Within hybrid DFT (HSE06), a neutral missing germanium atom (v_{Ge}) in Y2Co3Ge [P6_3/mmc] (36-site supercell, all Δμ = 0 relative to the elemental phases) (remark: doubtful: it includes the strain energy of another functional's geometry) is found to have a formation energy of -9.39 eV. A hydrogen dopant on an oxygen site (H_{O}) (site 3 of 4) in monocalcium aluminate [P2_1/m] (6.25% H-doped) was studied in DD-RSH-CAM (remark: doubtful), where its computed gap between filled and empty levels equals 2.537 eV. The (010) facet of cesium metavanadate [Pbcm] (18.2-Å-thick slab) was studied in TASK, where its ionization energy equals 6.15 eV. Pd7SnGe2 [I4/mmm] was studied in PET-MAD-S 1.6 (machine-learned potential), where its bulk modulus equals 142 GPa. Within r2SCAN+D3(BJ)-ATM, a silicon dopant on an aluminum site (Si_{Al}) in Ti6RuAlC4 [P-6m2] (1 in every 4 substituted) is found to have a substitution energy of -0.38 eV. Within hybrid DFT (HSE06), the (001) facet of K5HBr4 [I4/mmm] (16.0-Å-thick slab) is found to have a computed band gap of 4.02 eV. The (100) facet of SrRhCoAs2 [I-4m2] (5.9-Å-thick slab) was studied in DFT (r2SCAN), where its density of states within about 0.2 eV of the Fermi level equals 0.651 states/eV per atom. The (001) facet of YRu4P2 [P4_2/mnm] (9.4-Å-thick slab) was studied in vdW-DF2, where its density of states within about 0.2 eV of the Fermi level equals 1.047 states/eV per atom.